Computed values

According to r²SCAN, cubic Si (#227) (sheared along [11-2] on (111), cell otherwise free to relax) has a strain normal to the plane (at 42% shear strain) of -2.0 % and a strain normal to the plane (at 45.5% shear strain) of -2.5 %.